DFT results

Q: What does r2SCAN+rVV10 give for the (2 1 0) tetragonal BiIn₂Te surface (P4/mmm)?
A: The surface energy is 0.5 J/m2.

Task: estimate the r2SCAN result for the (0 0 1) orthorhombic SnZnCu₂Se₂S₂ surface (Fmm2) (remark: may be polar).
Answer: surface energy 0.9 J/m2

Task: estimate the r2SCAN+rVV10 result for the (011) surface of γ-SeO2 (Pmc21) (remark: may be polar).
Answer: surface energy 0.6 J/m2

Task: estimate the r2SCAN result for the (1 1 0) orthorhombic Si₅As₂ surface (Cmcm) (remark: may be polar).
Answer: surface energy 0.9 J/m2

Q: What does r2SCAN+rVV10 give for the (110) surface of C15 TaV2 (Fd-3m)?
A: The surface energy is 3.2 J/m2.

Q: What does r2SCAN give for the (1 0 1̄) monoclinic NbScO₄ surface (P2₁)?
A: The surface energy is 1.0 J/m2.

Q: What does r2SCAN+rVV10 give for the (001) surface of InSbTe (Pnma)?
A: The surface energy is 0.4 J/m2.

Task: estimate the r2SCAN+rVV10 result for the (1 0 0) monoclinic NaGeNbO₅ surface (P2₁/c).
Answer: surface energy 1.1 J/m2